Simulation summary

Formula & Space group & Case & measured & Method & Remark & Result \\
\hline
CdZnTe2 & P3m1 & - & - & DFT (r2SCAN) & - & lowest q = 0 optical phonon frequency ν_opt (minus sign if imaginary) 34.59 cm⁻¹ \\
orthorhombic GaInAsSb & Pmm2, No. 25 & uniaxial strain ∥ [010]: +2% & - & DFT (PBE) & - & lowest q = 0 optical phonon frequency ν_opt (minus sign if imaginary) 50.28 cm⁻¹ \\
rhombohedral lithium hafnium tungsten oxide (Li2HfWO6) & R3, No. 146 & - & - & SevenNet-0 (machine-learned potential) & - & lowest q = 0 optical phonon frequency ν_opt (minus sign if imaginary) 130.2 cm⁻¹ \\
La3FeAl2O9 & P4/mmm & - & - & SevenNet-0 (machine-learned potential) & - & lowest q = 0 optical phonon frequency ν_opt (minus sign if imaginary) 49.43 cm⁻¹ \\
monoclinic barium lanthanum vanadium oxide (Ba2LaVO6) & C2/m, No. 12 & - & - & DFT (PBEsol) & - & lowest q = 0 optical phonon frequency ν_opt (minus sign if imaginary) 41.92 cm⁻¹ \\
rhombohedral lithium zirconium tungsten oxide (Li2ZrWO6) & R3, No. 146 & - & - & PET-MAD-S 1.6 (machine-learned potential) & - & lowest q = 0 optical phonon frequency ν_opt (minus sign if imaginary) 156.8 cm⁻¹ \\
orthorhombic Be2Cd4SeTe5 & Pmm2, No. 25 & - & - & PET-MAD-S 1.6 (machine-learned potential) & - & lowest q = 0 optical phonon frequency ν_opt (minus sign if imaginary) 28.39 cm⁻¹ \\
ZrO2 & P42/nmc & -3.6% biaxial strain in the (001) plane, other dimensions held & - & rigid-ion Morse (force field) & doubtful & lowest q = 0 optical phonon frequency ν_opt (minus sign if imaginary) 529.6 cm⁻¹ \\
tetragonal sodium magnesium arsenide (NaMgAs) & P4/nmm, No. 129 & ε_biax = -1.5% in the (001) plane & - & DFT (PBEsol) & - & lowest q = 0 optical phonon frequency ν_opt (minus sign if imaginary) 92.98 cm⁻¹ \\
wurtzite BN & - & uniaxial strain ∥ [0001]: +1% & unstrained BN (phase not stated): electronic permittivity 4.5 (optical dielectric constant) & DFT (r2SCAN) & - & lowest q = 0 optical phonon frequency ν_opt (minus sign if imaginary) 485.5 cm⁻¹; one-third of the trace of the high-frequency dielectric tensor 4.477 \\
orthorhombic Sn2GeSi5 & Cmm2, No. 35 & - & - & GFN1-xTB (tight binding) & - & lowest q = 0 optical phonon frequency ν_opt (minus sign if imaginary) 50.99 cm⁻¹ \\
CdI2-type MgI2 & P-3m1 & +2.25% shear strain between [1-100] and [11-20] & - & PBE+D3(BJ) & - & lowest q = 0 optical phonon frequency ν_opt (minus sign if imaginary) 65.76 cm⁻¹; one-third of the trace of the high-frequency dielectric tensor 4.367; long-wavelength refractive index n∞ averaged over polarisation directions 2.090 \\
moissanite-6H (SiC) & - & initial structure: P63mc, variant 2 & electronic permittivity 6.7 (6H, 300 K) & DFT (r2SCAN) & - & lowest q = 0 optical phonon frequency ν_opt (minus sign if imaginary) 147.4 cm⁻¹; one-third of the trace of the high-frequency dielectric tensor 6.607 \\
rhombohedral NaYAsBr & R3m, No. 160 & under 2 GPa & - & DFT (LDA) & - & lowest q = 0 optical phonon frequency ν_opt (minus sign if imaginary) 87.58 cm⁻¹ \\
tetragonal Th2SbN2 & I4/mmm, No. 139 & ε_biax = -1% in the (001) plane & - & DFT (r2SCAN) & - & lowest q = 0 optical phonon frequency ν_opt (minus sign if imaginary) 65.23 cm⁻¹ \\
cubic Si5Ge3 & P-43m, No. 215 & - & - & DFT (PBE) & - & lowest q = 0 optical phonon frequency ν_opt (minus sign if imaginary) 99.40 cm⁻¹ \\
cubic barium magnesium germanide (BaMgGe) & F-43m, No. 216 & - & - & DFT (r2SCAN) & - & lowest q = 0 optical phonon frequency ν_opt (minus sign if imaginary) 145.7 cm⁻¹ \\
rhombohedral bismuth telluride (Bi2Te3) & R-3m, No. 166 & - & - & PBE+D3(BJ) & - & lowest q = 0 optical phonon frequency ν_opt (minus sign if imaginary) 42.10 cm⁻¹ \\
orthorhombic CaCl2 & Pnnm, No. 58 & - & - & DFT (PBEsol) & - & lowest q = 0 optical phonon frequency ν_opt (minus sign if imaginary) 41.01 cm⁻¹ \\
trigonal WMoS3Se & P3m1, No. 156 & ε_biax = +1.5% in the (0001) plane & - & PBE+D3(BJ) & - & lowest q = 0 optical phonon frequency ν_opt (minus sign if imaginary) 29.79 cm⁻¹; one-third of the trace of the high-frequency dielectric tensor 12.79; long-wavelength refractive index n∞ averaged over polarisation directions 3.577 \\
orthorhombic titanium platinum silicide (TiPtSi) & Pnma, No. 62 & ε_biax = +0.8% in the (001) plane & - & PET-OMAD-S (machine-learned potential) & - & lowest q = 0 optical phonon frequency ν_opt (minus sign if imaginary) 75.56 cm⁻¹ \\
cubic cesium platinum hydride (Cs2PtH6) & Fm-3m, No. 225 & - & - & DFT (PBEsol) & - & lowest q = 0 optical phonon frequency ν_opt (minus sign if imaginary) 57.97 cm⁻¹; one-third of the trace of the high-frequency dielectric tensor 2.864; long-wavelength refractive index n∞ averaged over polarisation directions 1.692; linear birefringence (e-ray index minus o-ray index) 0.000 \\
trigonal magnesium cadmium zinc oxide (Mg2CdZnO4) & P3m1, No. 156 & under 3 GPa & - & DFT (LDA) & - & lowest q = 0 optical phonon frequency ν_opt (minus sign if imaginary) 52.33 cm⁻¹ \\
tetragonal GeSi3 & P-4m2, No. 115 & - & - & DFT (r2SCAN) & - & lowest q = 0 optical phonon frequency ν_opt (minus sign if imaginary) 132.9 cm⁻¹ \\